First-principles data

rhombohedral YNi₂TaO₆ (space group R3); TASK; magnetic moment per atom 0.00 μ_B/atom
trigonal SnTaVS₆ (space group P312); TM; magnetic moment per atom 0.14 μ_B/atom
orthorhombic ZrCrSb (space group Pnma), under uniaxial strain of +1.6% in the [010] direction; DFT (PBEsol); magnetic moment per atom 0.00 μ_B/atom
Hf4TiV (space group Amm2); r2SCAN+rVV10; magnetic moment per atom 0.51 μ_B/atom
WMo2VSe8 (space group P3m1); vdW-DF2; magnetic moment per atom 0.08 μ_B/atom
monoclinic HfZr₂VN₄ (space group C2); hybrid DFT (HSE06); magnetic moment per atom 0.28 μ_B/atom
Y5Mo2O12 (space group C2/m), -1.5% uniaxial strain along [100]; hybrid DFT (HSE06); magnetic moment per atom 0.05 μ_B/atom
trigonal sodium hexafluoroiridate(IV) (space group P3̄1m), under 15 GPa; r2SCAN+rVV10; magnetic moment per atom 0.11 μ_B/atom